First-principles data

bulk diffusion of Pd in fcc Ir / RPBE (remark: the same calculation in r2SCAN missed its lab check) / relative energy of substitutional Pd, referenced to the most stable Pd state there: 0.00 eV / energy of substitutional Pd paired with an Ir-site vacancy, relative to the lowest-energy Pd state there: 1.47 eV